First-principles data

At the RPBE on r²SCAN geometries level, Fe migration by the vacancy mechanism in WC (space group P-6m2) (on W's site, paired with a vacancy of W) (remark: not checked against measurements; activation energies built on it missed their lab check) shows an in-plane migration barrier, (001) plane of 3.43 eV, an upper bound on the migration barrier for three-dimensional diffusion of 3.90 eV and an E$_{saddle}$,max (solute hops) − E$_{min}$ (solute–vacancy pair) of 2.33 eV.
At the r2SCAN level, the N-Hf pair (N$_{O}$–Hf$_{La}$) in hexagonal lanthanum oxide (space group P$\bar{3}$m1, no. 164) (defect charge +3, O site with CN = 4, C1 point symmetry) shows a d(N–O) at the defect of 1.368 Å and a total magnetic moment (spin contribution) of 1 μB.
At the PW6B95-D3(BJ)//ωB97X-D3(BJ) level, the gas-phase reaction MoO$_2$Br$_2$ + PH$_3$ → MoO$_2$(PH$_2$)Br + HBr (remark: the same calculation in ωB97M-V missed its lab check on transition metals' reaction enthalpies) shows a Δ$_r$H(298 K) of 83.9 kJ mol⁻¹.
According to HSE06, Sn on Si's site near the interface of SiO2 on Si0.75Ge0.25(001) strained to Si (1.1 Å into the amorphous SiO2 from interface 1, at a site bonded to 4 O, Fermi level at the VBM of Si0.75Ge0.25, against grey Sn and Si) (remark: one site in one model; a hybrid's energy for a metal is a doubtful reference; not checked against measurements) has an E$_f$ (q = 0) of 4.24 eV, an E$_f$ (q = -1) of 6.10 eV and an E$_f$ (q = -2) of 6.72 eV.
According to r²SCAN+rVV10, the reaction CH3(g) + H* → CH4(g) (abstraction by a radical) at a surface Ge atom on Ge(111) surface with H termination (cell cross-section 1.25 nm² parallel to the surface) has a zero-point vibrational energy (ZPVE) correction to the adsorption energy of the reactant before it reacts of 0.04 eV and a difference in zero-point energy between the separated products and the separated reactants (products minus reactants) of 0.20 eV.
At the TASK level, an O vacancy near the interface of Hf0.5Zr0.5O2/SiO2 on Si(001) (0.1 Å into the amorphous SiO2 from interface 2, the first interface of SiO2 with Hf0.5Zr0.5O2) (remark: one site in one model; the same calculation in HSE06 missed its lab check) shows an E(+2/+1) − E$_V$, with E$_V$ of Si of 0.87 eV.
At the PBEsol ΔSCF on r²SCAN+rVV10 geometries level, an O atom (in C2H3O2; bonded to C, and to Ga of the surface; one of 2 alike) of the adsorbed product of the step OH* + AcOH → OAc* + H2O on hydroxylated β-Ga2O3(010), with 5.8 terminal OH and 5.8 bridging OH per nm² (coverage 0.73 per nm²) (remark: its lab check passed, but had no case like this; the product may have lower forms) shows an O 1s BE (vs. E$_{vac}$ of the adsorbate-free surface, one-point calibration to experiment) of 537.04 eV and a ΔE$_B$(O 1s) relative to the substrate line of 1.27 eV.
At the r²SCAN+rVV10 level, the band of the bend of OH bonded to Si (mixed with the motion of the slab's own bonds; the 3rd highest in wavenumber of 3 such; one mode per cell) at the reacting site after the step Ge-O-H* + HfCl4 → Ge-O-HfCl3* + HCl (earlier: GeCl4 binds at O-H and loses Cl as HCl, then H2O replaces the grafted group's Cl with OH, releasing HCl (three times)) on hydroxylated (101) face of α-cristobalite SiO$_2$ with 4.9 OH nm⁻² present as single silanols (cell covering 1.6 square nanometres) (remark: such values missed their lab check in r2SCAN+rVV10; the product may have lower forms; less sure, as it couples to atoms that were held) shows a harmonic wavenumber of 863 cm⁻¹.
At the ωB97M-V/C-PCM//B3LYP-D4 level, the aqueous oxidation of the Si-H bond of Si(OSiH3)(SiH3)2-H (a cluster model of silicon's native oxide) by peracetic acid with HF (3 additional explicit water molecules, 1 M preassociated etchant, stepwise oxidation) (remark: this method missed its lab check; the change with temperature is unreliable) shows a log₁₀(k$_{TST}$/s⁻¹) per bond (80 °C, [preassociated etchant] = 1 M) of -6.7.
According to ωB97M-V/SMD//B3LYP-D4, the second intermediate in the aqueous cleavage of the Si-O bond of Si(OH)3-OGe(OH)3 (a cluster model of SiGe's oxide) by H3PO4 with H3O⁺ (3 further explicit waters, etchant at 1 mol/L, its parts already together, associative path; at this point: adduct) has a Wiberg bond index of the Si–O bond to the leaving group of 0.34, an IAO partial charge of the central Si of 1.90 e and a q$_{IAO}$(leaving O) of -0.81 e.
At the PBEsol on HSE06 geometries level, the Li-Cu pair (Li$_{Zn}$–Cu$_{Zn}$) in zinc oxide (charge 0, spin 1, about Cs symmetry, nucleus: Zn with 4 O at 1.96 to 2.01 Å, 3.3 Å from the atom with the most spin, mean of 2 alike) shows an eQV_zz/h (⁶⁷Zn) of 7.07 MHz and a Voronoi spin population of the atom of 0.007 electrons.
At the RPBE at r²SCAN's lattice level, the O-Hf pair (O$_{N}$–Hf$_{Al}$) in aluminum nitride (charge 0, Cs symmetry, atom: the defect's O, with 3 Al and 1 Hf as neighbours) shows an ω$_E$ (stiffest axis, all other atoms clamped) of 686 cm⁻¹.